CaF2 (Fm-3m), interstitial O by HSE (remark: a lower state may be missing; the guest may have taken a host atom's site; this method missed its lab check on levels) -> PL FWHM (300 K, hole capture, initial charge -2) 0.81 eV
amorphous Ga-Zn mixed oxide with a molar Ga-to-Zn ratio of 1:1, Zn atom (with a share of the trapped electrons; neighbours O at 1.96, 2.01 and 2.21 Å; nearest metal Ga at 2.38 Å; 1.82 Å from the defect) at an O vacancy holding one H (charge -1; as H on metal; the missing O was bonded to 2 Ga and 2 Zn; nearest metals Ga at 1.3 Å, Zn at 1.8 Å, Zn at 2.1 Å, Zn at 3.2 Å and Zn at 3.4 Å) by r²SCAN (remark: a learned potential made the glass; metals trap two of the electrons, and in HSE06 such forms are almost never as stable as charge +1) -> change in atomic-sphere s occupancy Δn_s (same atom, with the defect minus without) 0.09
(111) face of TiN with a full O adlayer, one-third H-capped, occupying the positions of the missing next N layer, surface O atom (bonded to 3 Ti; accepting an H bond from N; 0.1 Å below the adsorbate-free surface's top heavy atom) beside reacted SiMe2(NMe2)2 (turned into C6H19N2Si (with H from the slab, with no bond to the surface)), θ = 1.08 nm⁻² by r2SCAN on r2SCAN+rVV10 geometries (remark: an idealized termination; other products may be lower; the hole is probably overscreened in this small cell) -> Q_Bader of O (final state, incl. core-hole charge) -0.83 e
vacant N site near the interface of Si3N4 on both polar faces of GaN, 4.0 Å deep in a-Si3N4 on N-face GaN (000-1), interface 2, 3 Si neighbours by HSE (remark: one site in one model; the defect moves or rebonds away from this site; this method missed its lab check) -> effective correlation energy U (negative for negative-U behavior), charge state 0 -1.08 eV